* YPt2Ga, (10-10)-oriented slab, thickness ≈ 11 Å, indices referred to the ordered cell, Au substituted for the outermost Pt: rev-vdW-DF2 electronic density of states near the Fermi level (within about 0.2 eV) 0.561 states/eV per atom